| crystal | symmetry | theory | result |
|---|---|---|---|
| Sc$_4$SnSbTe$_2$ | P2/m | r2SCAN+rVV10 | mean Bader atomic volume of scandium 12.4 Å³; mean Bader atomic volume of tin 37.8 Å³; mean Bader atomic volume of antimony 38.1 Å³; mean Bader atomic volume of tellurium 38.4 Å³ |
| Y3Au4Al4 | Immm | DFT-r2SCAN | mean Bader atomic volume of yttrium 16.0 Å³; mean Bader atomic volume of gold 30.8 Å³; mean Bader atomic volume of aluminum 13.7 Å³ |
| CaPd$_7$Ge$_2$ | I4/mmm | DFT-r2SCAN | mean Bader atomic volume of calcium 11.5 Å³; mean Bader atomic volume of palladium 18.5 Å³; mean Bader atomic volume of germanium 12.8 Å³ |
| Sc$_5$Al$_2$Te$_2$ | Cmce | DFT-r2SCAN | mean Bader atomic volume of scandium 13.3 Å³; mean Bader atomic volume of aluminum 30.9 Å³; mean Bader atomic volume of tellurium 38.4 Å³ |
| InRuF$_6$ | R-3 | DFT-r2SCAN | mean Bader atomic volume of indium 11.2 Å³; mean Bader atomic volume of ruthenium 12.1 Å³; mean Bader atomic volume of fluorine 14.0 Å³ |
| SrY2Ag3 | P4/mmm | DFT-r2SCAN | mean Bader atomic volume of strontium 21.3 Å³; mean Bader atomic volume of yttrium 17.3 Å³; mean Bader atomic volume of silver 32.4 Å³ |
| RbNaCd$_2$Cl$_6$ | C2/c | r2SCAN+rVV10 | mean Bader atomic volume of rubidium 27.8 Å³; mean Bader atomic volume of sodium 9.4 Å³; mean Bader atomic volume of cadmium 20.3 Å³; mean Bader atomic volume of chlorine 36.3 Å³ |
| La$_2$YP$_3$ | P-3m1 | r2SCAN+rVV10 | mean Bader atomic volume of lanthanum 21.9 Å³; mean Bader atomic volume of yttrium 15.7 Å³; mean Bader atomic volume of phosphorus 32.1 Å³ |
| MgSi | Pnma | DFT-r2SCAN | mean Bader atomic volume of magnesium 6.8 Å³; mean Bader atomic volume of silicon 30.9 Å³ |
| ZnCoF$_5$ | P2$_1$/c | r2SCAN+U | mean Bader atomic volume of zinc 9.2 Å³; mean Bader atomic volume of cobalt 7.2 Å³; mean Bader atomic volume of fluorine 13.3 Å³ |
| CrNi9Al2 | P4/mmm | DFT-r2SCAN | mean Bader atomic volume of chromium 9.6 Å³; mean Bader atomic volume of nickel 12.4 Å³; mean Bader atomic volume of aluminum 5.0 Å³ |
| Rb$_3$Zn$_2$MnF$_9$ | P-3m1 | r2SCAN+U | mean Bader atomic volume of rubidium 22.0 Å³; mean Bader atomic volume of zinc 8.6 Å³; mean Bader atomic volume of manganese 9.7 Å³; mean Bader atomic volume of fluorine 13.5 Å³ |
| VWNiIr | Pmmm | DFT-r2SCAN | mean Bader atomic volume of vanadium 9.2 Å³; mean Bader atomic volume of tungsten 14.4 Å³; mean Bader atomic volume of nickel 11.4 Å³; mean Bader atomic volume of iridium 18.2 Å³ |
| AcInPuO$_6$ | P-31c | r2SCAN+U | mean Bader atomic volume of indium 11.9 Å³; mean Bader atomic volume of actinium 23.1 Å³; mean Bader atomic volume of plutonium 13.8 Å³; mean Bader atomic volume of oxygen 16.0 Å³ |
| Sr2CrOsO6 | R-3 | r2SCAN+U | mean Bader atomic volume of strontium 15.3 Å³; mean Bader atomic volume of chromium 7.3 Å³; mean Bader atomic volume of osmium 10.3 Å³; mean Bader atomic volume of oxygen 11.8 Å³ |
| TlAg$_2$MnCl$_6$ | P1 | r2SCAN+U+rVV10 | mean Bader atomic volume of thallium 30.7 Å³; mean Bader atomic volume of silver 17.9 Å³; mean Bader atomic volume of manganese 11.6 Å³; mean Bader atomic volume of chlorine 27.8 Å³ |